Calculated properties

harmonic transition-state theory on r2SCAN+rVV10//rev-vdW-DF2 gives the dissociation of CNH* into CN* and H* on Si-terminated hexagonal MoSi2(10-11) (remark: the same calculation in rev-vdW-DF2 missed its lab check on barriers; the surface itself rearranges) a log10 of the backward rate constant in s⁻¹ (300 °C, per site at unit coverages) of 1.0.
harmonic transition-state theory on r2SCAN+rVV10//rev-vdW-DF2 predicts that loss of one I atom from adsorbed AlI4 to the surface, forming AlI3* and I*, on Al-terminated CuAl2(001) (θ phase) (remark: the same calculation in rev-vdW-DF2 missed its lab check on barriers) has a log10 of the backward rate constant in s⁻¹ (300 °C, per site at unit coverages) of 8.9.
harmonic transition-state theory on r2SCAN+rVV10//rev-vdW-DF2 gives *CH3OH → *CH2OH + *H on Al3Ta(110) (Al-terminated) (remark: the same calculation in rev-vdW-DF2 missed its lab check on barriers; a lower minimum than the products' lies just after the saddle) a log10 of the backward rate constant in s⁻¹ (300 °C, per site at unit coverages) of 2.3.
harmonic transition-state theory on rev-vdW-DF2 predicts that the reaction Ti(CH3CH(CH3)O)3(CH3C(CH3)O)* → Ti(CH3CH(CH3)O)3* + CH3C(CH3)O* on Si-terminated C49-TiSi2(021) (axes a < c < b) (remark: this method missed its lab check on barriers; the surface itself rearranges; the barrier may be too low, as DFT didn't follow the whole path) has a log10 of the backward rate constant in s⁻¹ (300 °C, per site at unit coverages) of 0.7.
harmonic transition-state theory on RPBE//rev-vdW-DF2 predicts that the decomposition step of surface-bound cyclic CH2CH2CH2CH2CH2CH2 to cyclic CH2CH2CH2CH2CH2CH plus adsorbed H on Mo(111) has a log10 of the backward rate constant in s⁻¹ (300 °C, per site at unit coverages) of 7.0 and a log10 of the reaction probability per collision from the gas (300 °C) of -11.1.
harmonic transition-state theory on optB88-vdW//rev-vdW-DF2 predicts that the reaction CH3CHC* → CH2CHC* + H* on Si-terminated PtSi(011) (axes b < a < c) (remark: the same calculation in rev-vdW-DF2 missed its lab check on barriers) has a log10 of the backward rate constant in s⁻¹ (300 °C, per site at unit coverages) of 2.6.
harmonic transition-state theory on RPBE//rev-vdW-DF2 predicts that the decomposition step of surface-bound cyclic CH(CH2CH3)CH2CH2CH2CH2 to cyclic C(CH2CH3)CH2CH2CH2CH2 plus adsorbed H on Ru(0001) has a log10 of the backward rate constant in s⁻¹ (300 °C, per site at unit coverages) of 7.1 and a log10 of the reaction probability per collision from the gas (300 °C) of -19.3.
harmonic transition-state theory on r2SCAN+rVV10//rev-vdW-DF2 predicts that the reaction Ti(C2H4)(CH3)Cl2* → Ti(CH3)Cl2* + C2H4* on Al-terminated γ-TiAl(110) (remark: the same calculation in rev-vdW-DF2 missed its lab check on barriers; the energy of spin polarization is rev-vdW-DF2's; the slab's lower magnetic state isn't used) has a log10 of the backward rate constant in s⁻¹ (300 °C, per site at unit coverages) of 11.1.
harmonic transition-state theory on rev-vdW-DF2 predicts that dissociation of adsorbed SiI3 into SiI2* and I* on Si-terminated t-WSi2(112) (tetragonal) (remark: this method missed its lab check on barriers; a pose with a barely broken bond is lower) has a log10 of the backward rate constant in s⁻¹ (300 °C, per site at unit coverages) of 5.8.
harmonic transition-state theory on RPBE//rev-vdW-DF2 predicts that Rh(acac)3(ad) → Rh(CH3C(O)CHC(CH2)O)(acac)2(ad) + H(ad) at the rhodium (111) surface (acac: acetylacetonate) has a log10 of the backward rate constant in s⁻¹ (300 °C, per site at unit coverages) of 11.5 and a log10 of the reaction probability per collision from the gas (300 °C) of -26.2.
harmonic transition-state theory on rev-vdW-DF2 predicts that the fragmentation of surface-bound Mo(HCl)(NH)Cl3 into surface-bound Mo(NH)Cl3 and HCl on the (001) face of beta-Mo2N terminated by molybdenum and nitrogen (remark: this method missed its lab check on barriers; the program warned about an electronic state; only an estimate, as no saddle converged) has a log10 of the backward rate constant in s⁻¹ (300 °C, per site at unit coverages) of 8.4.
harmonic transition-state theory on optB88-vdW//rev-vdW-DF2 predicts that the reaction Co(PF3)3* → Co(PF3)2* + PF3* on Co/Si-terminated CoSi(100) (remark: the same calculation in rev-vdW-DF2 missed its lab check on barriers; a bond is so stretched that an adsorbate may be little more than its pieces; no saddle, as the path falls straight to the products) has a log10 of the backward rate constant in s⁻¹ (300 °C, per site at unit coverages) of 1.1.